Simulation summary

the gas-phase dissociation AlMe3(OH2) → AlMe3 + H2O was studied in r2SCAN-D4//ωB97X-D3(BJ) (remark: not checked against measurements), where its energy required to break the bond at T = 0 K equals 0.69 eV.
An O atom (neighbours Ga at 1.91 Å (which has 4 O), In at 2.11 Å (5 O), In at 2.17 Å (6 O), Ga at 2.19 Å (5 O)) in amorphous indium-gallium oxide (2:1 In:Ga) (pristine structure from quench run 1) was studied in HSE06 ΔSCF on r2SCAN geometries (remark: not checked against measurements; a learned potential made the glass), where its XPS chemical shift ΔEb of the O 1s level relative to its mean in the defect-free film equals 0.21 eV.
A Si atom (bonded to 4 O, and to Ru of the surface) of intact adsorbed Si(OEt)4 on bare RuAl (110) substrate (surface concentration Γ = 1.00 nm⁻²) was studied in RPBE ΔSCF on r2SCAN+rVV10 geometries (remark: not checked against measurements; at best metastable, as a reacted form is lower), where its core-level Si 2p3/2 binding-energy shift (relative to Si bonded to 4 O in gaseous Si(OEt)4, after adding the adsorbate-free surface's work function) equals -1.49 eV.
one Ti adatom on unsupported graphene with a double vacancy whose 4 dangling bonds are each capped by one H was studied in rev-vdW-DF2 on r2SCAN+rVV10 geometries (remark: the same calculation in r2SCAN+rVV10 missed its lab check), where its E_bind at the most favourable binding site, free-atom reference, positive when bound equals 2.95 eV, its transition-state energy relative to the isolated atom, for passage through the sheet equals -2.51 eV, its ΔE_min (ref. adatom on pristine sheet) equals -1.18 eV and its ETS for penetration vs. adatom on the pristine sheet equals -0.75 eV.
Within LAK + Landauer transport, C segregated to the Σ3 (111)[1-10] symmetric tilt GB in body-centred cubic W (interstitial segregant, 5.75 atoms/nm² of boundary) (remark: the same calculation in r2SCAN missed its lab check on pure metals' clean boundaries; the functionals differ widely on the added resistance; may not be converged) is found to have an excess specific resistance relative to the clean boundary of 0.78 fΩ m², an areal resistance of 2.45 fΩ m², a mean probability of electron backscattering at the interface of 64.4 % and a Landauer conductance per unit cross-sectional area of 0.2624 ×10¹⁵ S/m².
gaseous IrH(PF3)4 (name: hydridotetrakis(trifluorophosphine)iridium) was studied in binary-encounter-Bethe (BEB) theory on Hartree-Fock orbitals with an ωB97M-V threshold (remark: not checked against measurements; Hartree-Fock's electronic state may differ from DFT's), where its total electron ionization cross section at 10 eV equals 0.132 Å², its total electron ionization cross section at 12 eV equals 0.640 Å², its total electron ionization cross section at 15 eV equals 1.62 Å², its total electron ionization cross section at 20 eV equals 3.84 Å², its total electron ionization cross section at 30 eV equals 10.9 Å² and its total electron ionization cross section at 50 eV equals 19.1 Å².
Within DFT-PBEsol, the band of the rock of CH2 bonded to C and Si (mixed with the rock of CH3 bonded to C; one mode per cell) at the reacting site after the step O-H* + Si(nPr)Cl3 → O-Si(nPr)Cl2* + HCl on amorphous SiO2 with 4.1 OH per nm² (1.5 nm² cell) (remark: not checked against measurements; one small patch, and a learned potential made the glass; the product may have lower forms) is found to have a per-cell infrared absorption intensity for light polarized normal to the surface of 0.0 km/mol.
Within PBE0-D3(BJ)/SMD//B3LYP-D4, the aqueous cleavage of the Si-Si bond of SiH2(OH)-Si(SiH3)2GeH3 (a cluster model of SiGe) by HF2⁻ (3 further explicit waters, etchant at 1 mol/L, associative path) (remark: this method missed its lab check; no saddle was found, so a constrained structure stands in for it) is found to have a Gibbs activation energy ΔG‡ of TS1 measured from the separate reactants (2 H transfers with formation of the Si-O bond, 25 °C) of 80.4 kJ/mol.
the gas-phase reaction SiH3Me + NH3 → SiH3(NH2) + CH4 was studied in PBE0-D3(BJ), where its 298 K reaction enthalpy equals -42.6 kJ/mol and its entropy of reaction, ΔS_rxn (T = 298 K, P = 1 bar) equals 3 J/(mol K).
a single Cu adatom at an Mn-substituted B-type step of Cu(111), with every second edge atom replaced by Mn was studied in transition-state theory on RPBE with PBEsol's prefactor (remark: the same calculation in r2SCAN+rVV10 missed its lab check on barriers; the added element's arrangement is assumed; the prefactor is assumed, and may be tenfold off), where its per-path rate constant for interlayer exchange down the step at 25 °C equals 3.6e+10 s⁻¹ and its per-path rate constant for interlayer exchange down the step at 100 °C equals 8e+10 s⁻¹.
the reaction Ni(iPr-dad)2* → Ni(iPr-dad)* + iPr-dad* on Si-terminated NiSi2(111) (iPr-dad: 1,4-diisopropyl-1,4-diazabutadiene) was studied in r2SCAN+rVV10//rev-vdW-DF2 (remark: this method puts whole depositions too far uphill), where its ΔrE for separately adsorbed species equals -3.64 eV.
Within r2SCAN+rVV10, a shorted capacitor of wurtzite Al0.75Sc0.25N (0001) between B-ended ZrB2(0001) electrodes (8 cation planes thick, ordered alloy with zigzag chains of the rarer cation, AlB2-type ZrB2 strained to fit the film, abrupt single-domain model) (remark: the same calculation in HSE06 missed its lab check) is found to have an electron injection barrier at the electrode from which the polarization points away of 1.71 eV, a conduction-band offset from the electrode Fermi level (P toward the interface) of 2.89 eV, a hole barrier height for polarization directed away from the interface of 2.59 eV and a Φp (P pointing toward the interface) of 1.40 eV.
Within HSE06 on r2SCAN+rVV10 geometries, a free-standing (111) slab of monoclinic (P21/c) ZrO₂ with 2 cation layers (clean slab with optimized in-plane lattice vectors, areas as cleaved) (remark: not checked against measurements; the film left that phase as it relaxed, and what it became depends on the search) is found to have a surface excess energy per unit area relative to the parent crystal, averaged over both sides of 0.808 J m⁻², an energy with respect to the bulk monoclinic (P21/c) phase of 623.2 meV per cation and an abs(E_vac(top face) − E_vac(bottom face)) of 0.00 eV.
Within a collision-limit estimate on ωB97M(2)//PBE0-D3(BJ), the gas-phase reaction GaH3(PMe3) → GaH3 + PMe3 (remark: not checked against measurements) is found to have a log10 k∞ (s⁻¹), upper bound, 200 °C of 6.2, a log10 k∞ (s⁻¹), upper bound, 300 °C of 8.0 and a log10 k∞ (s⁻¹), upper bound, 400 °C of 9.4.
the gas-phase formation of HfH(CH₃O)₃ and CH₃OSiH₂SiH₃ from Hf(CH₃O)₄ and Si₂H₆ via ligand exchange was studied in ωB97M-V//ωB97X-D3(BJ) (remark: not checked against measurements), where its ΔHr(T = 298 K) equals 77.0 kJ/mol, its Gibbs free energy of reaction at 100 °C and 1 bar equals 69.2 kJ/mol, its Gibbs free energy of reaction at 200 °C and 1 bar equals 66.2 kJ/mol, its Gibbs free energy of reaction at 300 °C and 1 bar equals 63.0 kJ/mol and its Gibbs free energy of reaction at 400 °C and 1 bar equals 59.6 kJ/mol.
the gas-phase dissociative ionization e⁻ + Ni(C2H4)(CO) → Ni(C2H4)⁺ + CO + 2 e⁻ was studied in B2GP-PLYP-D3(BJ)//ωB97X-D3(BJ) (remark: not checked against measurements), where its thermodynamic threshold energy at 0 K equals 10.03 eV.
Within CCSD(T)//ωB97X-D3(BJ), the reaction ZnCl(NSi₂H₆)(g) → ZnCl(g) + NSi₂H₆(g) (remark: not checked against measurements) is found to have an energy required to break the bond at T = 0 K of 4.14 eV.
one Zr atom adsorbed on clean p(2×2)-reconstructed Si(100) with asymmetric dimers was studied in r2SCAN+rVV10 (remark: this method missed its lab check on barriers; may depend on the cell and k-mesh), where its minimum activation energy for surface diffusion by hopping equals 1.854 eV.
The reaction Cu* + 2 Cl* + DME(g) → Cu vacancy + CuCl2(DME)(g) (DME = 1,2-dimethoxyethane) at a top Cu atom (originally bonded to 4 Cl) on (001) CuCl₂ surface (in-plane supercell area: 1.67 nm2) was studied in RPBE//r2SCAN+rVV10 (remark: not checked against measurements; a lower magnetic state may exist; its electronic state is in doubt), where its overall reaction energy per removed atom equals 1.02 eV.
the gas-phase reaction ScMe3 + H2O → ScMe2(OH) + CH4 was studied in CCSD(T)//PBE0-D3(BJ) (remark: not checked against measurements), where its 298 K reaction enthalpy equals -203.6 kJ/mol.
An Y_In center in ZnInGaO₄ (R3m, rhombohedral) (RTA, T = 300 K, defect concentration 1×10²⁰ cm⁻³, charge state 0, ordered model) was studied in PBEsol (partly with r2SCAN force constants) + T-matrix and Boltzmann transport (remark: the same calculation in r2SCAN missed its lab check; the real, disordered material conducts heat much less well), where its phonon frequency at 50% cumulative lattice thermal conductivity equals 1.7 THz and its MFP below which phonons contribute 50% of the lattice thermal conductivity equals 170 nm.
Within HSE06 on r2SCAN geometries, the ISF lying in the (111) plane of BN (F-43m, cubic) (εxx = εyy = +2% with x and y in the plane, one per 48 Å in a periodic cell) (remark: not checked against measurements) is found to have a computed reference band gap, defect-free bulk of 5.694 eV.
An N atom (bonded to 3 C, and to Mo of the surface) of intact adsorbed NMe3 on 0.5 ML O(3-fold hollow)/Mo(110)-(2×1) (surface concentration Γ = 0.89 nm⁻²) was studied in RPBE ΔSCF on r2SCAN+rVV10 geometries (remark: not checked against measurements), where its core-level N 1s binding-energy shift (relative to N bonded to 3 C in gaseous NMe3, after adding the adsorbate-free surface's work function) equals -0.12 eV.
one N atom replacing one O atom in amorphous In-Ga oxide (In:Ga atomic ratio 1:2) (at an O site with original bond lengths of 1.90, 1.90 and 1.97 Å (Ga–O) and 2.54 Å (In–O)) was studied in DD-PBE0 (remark: a learned potential made the glass; not checked against measurements, and a related check on crystals missed; a single hole may be bound too weakly; one site in one model), where its (+1/0) donor level below the conduction band equals 1.49 eV, its (0/-1) acceptor level below the conduction band equals 2.34 eV, its (+1/0) donor level above the valence band equals 2.57 eV and its (0/-1) acceptor level above the valence band equals 1.73 eV.